Within DD-r2SCANH with spin-orbit coupling, Cs₂AgGeCl₅ (#8) is found to have an Eg^dir − Eg (DD-r2SCANH) of 0.03 eV.
Li2HF (Pmc21) was studied in DD-r2SCANH, where its Eg^dir − Eg (DD-r2SCANH) equals 0.00 eV.